PET-OMat-S (machine-learned potential) gives cubic LiNbPtZn in #216 a longitudinal wave speed c_L in a polycrystal of 4.771 km/s, a polycrystalline transverse sound velocity of 2.526 km/s and a Debye temperature (elastic) of 341.8 K.

PBEsol gives tetragonal Co3Ni5 in #123 a longitudinal wave speed c_L in a polycrystal of 6.507 km/s, a polycrystalline transverse sound velocity of 3.595 km/s and a Debye temperature (elastic) of 546.5 K.

PBEsol gives InAl5NAs5 in Pmm2 a longitudinal wave speed c_L in a polycrystal of 5.649 km/s, a polycrystalline transverse sound velocity of 3.099 km/s and a Debye temperature (elastic) of 371.8 K.

MACE-MPA-0 (machine-learned potential) gives cubic pyrochlore lead pyrotantalate a longitudinal wave speed c_L in a polycrystal of 5.408 km/s, a polycrystalline transverse sound velocity of 2.887 km/s and a Debye temperature (elastic) of 395.3 K.

GFN1-xTB (tight binding) predicts that cubic ZnAg7 in #225 has a longitudinal wave speed c_L in a polycrystal of 3.487 km/s, a polycrystalline transverse sound velocity of 1.224 km/s and a Debye temperature (elastic) of 155.8 K.

PET-OMAD-S (machine-learned potential) predicts that cubic LiNbIrTl in #216 (on the lattice of LiNbIrAl) has a longitudinal wave speed c_L in a polycrystal of 4.865 km/s, a polycrystalline transverse sound velocity of 2.101 km/s and a Debye temperature (elastic) of 290.9 K.

HSE06 predicts that orthorhombic Fe2Pd3Ni3 in #47 (remark: doubtful: it relaxed to a cell whose proportions differ from the given one's by over 8%) has a longitudinal wave speed c_L in a polycrystal of 4.964 km/s, a polycrystalline transverse sound velocity of 2.618 km/s and a Debye temperature (elastic) of 367.3 K.

PBEsol gives monoclinic Th2NAsO in #8 a longitudinal wave speed c_L in a polycrystal of 4.902 km/s, a polycrystalline transverse sound velocity of 2.736 km/s and a Debye temperature (elastic) of 337.5 K.

PET-OMAD-S (machine-learned potential) predicts that cubic Y4Ir7Ge6 in #229 has a longitudinal wave speed c_L in a polycrystal of 4.867 km/s, a polycrystalline transverse sound velocity of 2.765 km/s and a Debye temperature (elastic) of 357.3 K.

PBEsol gives tetragonal VRuCoAl in #99 a longitudinal wave speed c_L in a polycrystal of 6.811 km/s, a polycrystalline transverse sound velocity of 3.710 km/s and a Debye temperature (elastic) of 533.0 K.

PBEsol gives cubic PuGa3 in #221 a longitudinal wave speed c_L in a polycrystal of 4.064 km/s, a polycrystalline transverse sound velocity of 2.440 km/s and a Debye temperature (elastic) of 304.2 K.

PBEsol predicts that orthorhombic NiAg in #51 has a longitudinal wave speed c_L in a polycrystal of 4.515 km/s, a polycrystalline transverse sound velocity of 1.955 km/s and a Debye temperature (elastic) of 276.2 K.

r2SCAN gives orthorhombic Zr2CrMnFe2 in #63 (remark: doubtful) a longitudinal wave speed c_L in a polycrystal of 5.203 km/s, a polycrystalline transverse sound velocity of 3.102 km/s and a Debye temperature (elastic) of 410.2 K.

PBEsol predicts that orthorhombic Mn3CuPtNi7 in #47 has a longitudinal wave speed c_L in a polycrystal of 5.720 km/s, a polycrystalline transverse sound velocity of 3.108 km/s and a Debye temperature (elastic) of 459.6 K.

MACE-MPA-0 (machine-learned potential) gives Rh21B6Sn2 in Fm-3m a longitudinal wave speed c_L in a polycrystal of 5.570 km/s, a polycrystalline transverse sound velocity of 2.555 km/s and a Debye temperature (elastic) of 366.8 K.

MACE-MPA-0 (machine-learned potential) predicts that cubic Sc3Ga in #221 has a longitudinal wave speed c_L in a polycrystal of 5.705 km/s, a polycrystalline transverse sound velocity of 3.471 km/s and a Debye temperature (elastic) of 411.9 K.

GFN1-xTB (tight binding) predicts that cubic Ag7Cu in #225 has a longitudinal wave speed c_L in a polycrystal of 3.881 km/s, a polycrystalline transverse sound velocity of 1.574 km/s and a Debye temperature (elastic) of 201.1 K.

PBEsol predicts that Al6AsSb5 in Pmm2 has a longitudinal wave speed c_L in a polycrystal of 4.819 km/s, a polycrystalline transverse sound velocity of 2.696 km/s and a Debye temperature (elastic) of 293.6 K.

MACE-MPA-0 (machine-learned potential) predicts that cubic TlPtF3 in #221 has a longitudinal wave speed c_L in a polycrystal of 3.373 km/s, a polycrystalline transverse sound velocity of 1.336 km/s and a Debye temperature (elastic) of 174.6 K.

PET-OMat-S (machine-learned potential) predicts that cubic YO (yttrium monoxide) in #225 has a longitudinal wave speed c_L in a polycrystal of 6.129 km/s, a polycrystalline transverse sound velocity of 3.651 km/s and a Debye temperature (elastic) of 500.1 K.

PBEsol gives monoclinic Sr2CaCoS6 in #14 (on the lattice of Sr2CaIrS6) a longitudinal wave speed c_L in a polycrystal of 4.503 km/s, a polycrystalline transverse sound velocity of 2.324 km/s and a Debye temperature (elastic) of 277.4 K.

MACE-MPA-0 (machine-learned potential) predicts that cubic MoGaF6 in #225 has a longitudinal wave speed c_L in a polycrystal of 6.500 km/s, a polycrystalline transverse sound velocity of 3.341 km/s and a Debye temperature (elastic) of 441.4 K.

r2SCAN predicts that cubic CeNi in #221 has a longitudinal wave speed c_L in a polycrystal of 3.359 km/s, a polycrystalline transverse sound velocity of 0.902 km/s and a Debye temperature (elastic) of 114.0 K.

PET-OMat-S (machine-learned potential) gives cubic FeRu7 in #225 a longitudinal wave speed c_L in a polycrystal of 6.316 km/s, a polycrystalline transverse sound velocity of 3.679 km/s and a Debye temperature (elastic) of 510.2 K.

r2SCAN predicts that CuPt-ordered In2PAs has a longitudinal wave speed c_L in a polycrystal of 4.527 km/s, a polycrystalline transverse sound velocity of 2.482 km/s and a Debye temperature (elastic) of 274.4 K.

PET-MAD-S 1.6 (machine-learned potential) gives K2PdH6 in Fm-3m a longitudinal wave speed c_L in a polycrystal of 3.770 km/s, a polycrystalline transverse sound velocity of 2.250 km/s and a Debye temperature (elastic) of 302.9 K.

PET-OMat-S (machine-learned potential) gives cubic Hf3Al in #223 (on the lattice of Nb3Al) a longitudinal wave speed c_L in a polycrystal of 4.721 km/s, a polycrystalline transverse sound velocity of 2.468 km/s and a Debye temperature (elastic) of 315.4 K.

r2SCAN gives monoclinic TiMnAu6 in #12 a longitudinal wave speed c_L in a polycrystal of 3.585 km/s, a polycrystalline transverse sound velocity of 1.558 km/s and a Debye temperature (elastic) of 203.9 K.

PBEsol predicts that cubic NbWMn2 in #221 has a longitudinal wave speed c_L in a polycrystal of 5.756 km/s, a polycrystalline transverse sound velocity of 2.756 km/s and a Debye temperature (elastic) of 388.3 K.

PET-OMat-S (machine-learned potential) gives cubic ZrAg3 in #221 (on the lattice of VAg3) a longitudinal wave speed c_L in a polycrystal of 4.341 km/s, a polycrystalline transverse sound velocity of 1.520 km/s and a Debye temperature (elastic) of 197.7 K.

PET-OMat-S (machine-learned potential) gives cubic MnIrCoPb in #216 a longitudinal wave speed c_L in a polycrystal of 3.892 km/s, a polycrystalline transverse sound velocity of 1.863 km/s and a Debye temperature (elastic) of 249.1 K.

SevenNet-l3i5 (machine-learned potential) gives RbLi3Ta4O12 in Im-3 a longitudinal wave speed c_L in a polycrystal of 5.879 km/s, a polycrystalline transverse sound velocity of 3.686 km/s and a Debye temperature (elastic) of 533.6 K.